DFT results

With r²SCAN, we obtain for Eu2IrGa3 [P63/mmc] an optical absorption per unit volume of a small spherical particle in water between 400 and 700 nm of 15 μm²/μm³ and an optical absorption per unit volume of a small spherical particle in water between 700 and 1350 nm of 5.6 μm²/μm³.
Calculations on Nb3Ru [P4/mmm] with r²SCAN yield an optical absorption per unit volume of a small spherical particle in water between 400 and 700 nm of 10 μm²/μm³ and an optical absorption per unit volume of a small spherical particle in water between 700 and 1350 nm of 2.8 μm²/μm³.